First-principles data

[DFT (r2SCAN)] excess Sb atom in non-crystalline Ru70Ta30, inserted into the largest voids, then relaxed, average over sites (remark: this method missed its lab check; a learned potential made the glass; other atoms move most in some hops; single hops understate the barrier to diffusion): minimum single-hop barrier = 1.59 eV